2H-AlN, Au replacing Al, charge -2, atom: Al with 4 N at 1.81 to 1.91 Å, 3.1 Å from the defect by r2SCAN => Bader charge of Al (ground state) 2.40 e, change in the Bader charge of Al (from the perfect crystal) 0.00 e